Calculated properties

HSE06 gives F_Te in zinc-blende ZnTe (net charge +1, off-centre F in the optimised geometry) a distance from F to Zn (the 2 nearest Zn among the neighbors of F and of its starting site) of 2.02 Å, a stretching force constant between F and Zn (the 2 nearest Zn among the neighbors of F and of its starting site) of 3.2 eV/Å², a distance from F to Zn (the 3rd to 4th nearest Zn among the neighbors of F and of its starting site) of 3.86 Å and a stretching force constant between F and Zn (the 3rd to 4th nearest Zn among the neighbors of F and of its starting site) of -0.2 eV/Å².